| crystal | symmetry | theory | Eb/Eg,dir (lowest singlet exciton, minimum direct G0W0 gap) [%] |
|---|---|---|---|
| B2 Li2 Se5 | C2/c, No. 15 | derived from the Wannier-Mott model (on r2SCAN's masses and permittivity) and from G0W0 from r2SCAN | 4.7 |